Calculated properties

| Formula | System | Theory | Remark | Result |
|---|---|---|---|---|
| β-Si3N4(0001) with surface densities of 6.0 nm⁻² for NH2 and 6.0 nm⁻² for NH | band of the twist of CH2 bonded to C and Si (mixed with the rock of CH3 bonded to C; one mode per cell) at the reacting site after the step N-H* + Si(nPr)(OMe)3 → N-Si(nPr)(OMe)2* + MeOH, 1.5 nm² supercell | rev-vdW-DF2 | not checked against measurements; the product may have lower forms | out-of-plane IR intensity per cell 11 km/mol |
| siloxane-terminated α-quartz SiO2(0001) | band of the antisymmetric N-C stretch of CH3 bonded to N (mixed with the rock of CH3 bonded to N; one mode per cell) at the reacting site after the step SiMe3(NMe2) → SiMe3* + NMe2*, 1.4 nm² supercell | PBEsol | not checked against measurements; the product may have lower forms; rough, from few k-points | per-cell infrared absorption intensity summed over x and y in the surface plane 91 km/mol |
| Si(111), with one H on each top Si atom | band of the C-C stretch of CH3 bonded to C (mixed with the rock of CH3 bonded to C; the higher in wavenumber of 2 such; 3 modes per cell) at the reacting site after the step Si-H* + Hf(NEtMe)4 → Si-Hf(NEtMe)3* + HNEtMe, 1.2 nm² cell | PBEsol | not checked against measurements; the product may have lower forms; rough, from few k-points | per-cell infrared absorption intensity summed over x and y in the surface plane 5.5 km/mol |
| bare Ir(111) surface | band of the antisymmetric C-H stretch of CH2 bonded to C and Ir (one mode per cell) at the reacting site after the step ZnEt* → Zn* + Et* (earlier: ZnEt2 dissociates at its bond to Et), 1.0 nm² supercell | PBEsol | not checked against measurements; the product may have lower forms | out-of-plane IR intensity per cell 0.0 km/mol |
| amorphous InGaZnO4 with a surface OH density of 6.9 nm⁻² | band of the antisymmetric deformation of CH3 bonded to C (4 modes per cell) at the reacting site after the step O-AlMe(OiPr)* + H2O → O-Al(OH)(OiPr)* + CH4 (earlier: AlMe2(OiPr) monomer binds at O-H and loses Me as CH4), 1.2 nm² supercell | r2SCAN+rVV10 | not checked against measurements; one small patch, and a learned potential made the glass; the product may have lower forms | out-of-plane IR intensity per cell 6.6 km/mol |